Simulation summary

Task: estimate the RPBE result for atomic Br/Rh(111), clean surface (coverage of 1.01 nm⁻²).
Answer: shortest bond from adsorbate Br to surface Rh 2.58 Å